the transition state of the gas-phase reaction Ru(cyclo[CHCHCHCHN])(EtCp) + Si(NH2)4 → Ru(cyclo[CHCHCHCHN])(NH2) + Si(NH2)3(cyclo[C(CH2CH3)CHCHCHCH]), singlet path, step 1 of 2; second reactant: a molecular model of an amino group; surface modeled: silicon nitride by ωB97X-D3(BJ) -> distance between the Si and C atoms that become bonded in the reaction 2.15 Å, Mayer bond order for the silicon–carbon bond established in the course of the reaction 0.57
SiH(CH3)3···GeH2 reactant complex on the gas-phase insertion pathway to CH3GeH2SiH(CH3)CH3, S = 0 by ωB97X-D3(BJ) -> interatomic distance R(Si-C) for the bond cleaved during the reaction 1.86 Å, Mayer bond order (MBO) of the Si–C bond cleaved during the reaction 1.15, distance between the Si and Ge atoms that become bonded in the reaction 3.01 Å, Mayer bond order for the silicon–germanium bond established in the course of the reaction 0.27, distance between the Ge and C atoms that become bonded in the reaction 3.68 Å, Mayer bond order for the germanium–carbon bond established in the course of the reaction 0.00
transition state of the gas-phase ligand exchange PtH(CH3)2Cp + SiH4 → PtH2(CH3)Cp + SiH3CH3, reaction path with spin multiplicity 1 by ωB97X-D3(BJ) -> r_Si–C (forming bond) 2.29 Å, Mayer's bond order for the nascent silicon-carbon bond 0.51
second transition state for breaking the Si-C bond between Si(OH)3 and CH3 with HF in aqueous solution, in a cluster model of a low-k organosilicate, no further explicit waters, etchant at 1 mol/L, associative path; at this point: Si-C breaks and H transfer by B3LYP-D4/C-PCM -> d(Si–C) for the bond to the leaving group 2.173 Å, modulus of the imaginary frequency ωi 1524 cm^-1
first intermediate in the aqueous oxidation of the Si-C bond of SiF3-CH2SiH3 (a cluster model of SiC or SiCO) by HO2⁻, 3 further explicit waters, etchant at 1 mol/L, multistep oxidation; at this point: adduct by B3LYP-D4/C-PCM -> d(Si–C) for the bond to the leaving group 1.874 Å, Si–O distance to the incoming group 1.789 Å, angle θ between the newly formed bond and the bond to the leaving group (LG) 88 degrees